Computed values

Compound	Symmetry	Theory	Remark	Result
EuPtCd	Pnma	r²SCAN	-	average QTAIM charge of Eu 1.34 e; average QTAIM charge of Pt -1.42 e; average QTAIM charge of Cd 0.09 e
Cs2La2US6	C2/m	r2SCAN+rVV10	-	magnetization M 0.00 Bohr magnetons per atom
Sc8Ge3SbTe4	R-3m	r²SCAN	metallic, and in good metals electrons carry most of the heat	Pugh ratio (K/G) 1.56; v_l 5.02 km s⁻¹; S-wave velocity V_S 2.95 km s⁻¹; v_m 3.27 km s⁻¹; Debye temperature T_D 338 K; glass limit of κ_lat 0.73 W/(m·K)
Li3CmS3	R-3, rhombohedral	r²SCAN	-	net magnetic moment 0.00 μB per formula unit
CsK5O2I2	Cmmm, orthorhombic	r2SCAN+rVV10	-	Bader volume averaged over Cs sites 36.4 Å³; Bader volume averaged over K sites 22.4 Å³; Bader volume averaged over O sites 21.9 Å³; Bader volume averaged over I sites 57.7 Å³
YV2Ir2	I4/mmm	r²SCAN	-	zz component of the Y electric-field-gradient tensor in its principal axis system 2.64 ×10²¹ V/m²; EFG asymmetry parameter η at the Y site 0.00; zz component of the V electric-field-gradient tensor in its principal axis system 1.41 ×10²¹ V/m²; EFG asymmetry parameter η at the V site 0.00; magnitude of the V quadrupole coupling constant 1.78 MHz; highest ν_NQR(V) 0.381 MHz
Y3VO6	R-3, rhombohedral	r2SCAN+U	-	average QTAIM charge of Y 2.21 e; average QTAIM charge of V 1.95 e; average QTAIM charge of O -1.43 e
alpha-quartz-type GaAsO4	P3121	r2SCAN+SOC	-	VB spin splitting 1 meV; spin-splitting energy ΔE (CB) 0.00 meV